DFT results

[HSE] MnPt7Si2 in I4/mmm, (100) surface, 7.9 Å film (remark: not the ground state): net magnetic moment = 0.5 μB/atom
[GGA-PBEsol] Mn3Co in #139, (100) facet, film 5.2 angstroms in thickness (remark: doubtful): net magnetic moment = 0.8 μB/atom
[HSE] Mn4AlSnC2 in #187 (remark: not the ground state): net magnetic moment = 1.3 μB/atom
[HSE] tungsten monoboride (WB), (100) thin film, around 10 angstroms thick, outermost tungsten swapped out for vanadium: net magnetic moment = 0.2 μB/atom
[r²SCAN] UNi2 in #194: net magnetic moment = 0.5 μB/atom; vs expt.: saturation moment per atom 0.0433 μB (Laves phase, 5 K, from approach to saturation fit)
[HSE] MnAgIn2Se3S in #8: net magnetic moment = 0.6 μB/atom
[GGA-PBEsol] USn3 in Pm-3m, (111) surface, 10.5 Å film (remark: not the ground state; doubtful): net magnetic moment = 0.0 μB/atom
[AM05] La2FeCoO6 in #148, (11-20) facet, film 8.2 angstroms in thickness: net magnetic moment = 0.6 μB/atom